Task: estimate the r2SCAN result for Hf3V8In in No. 160.
Answer: 5p orbital population per In atom (occupied states) 2.8 and occupied In 5p band center relative to the Fermi level -2.74 eV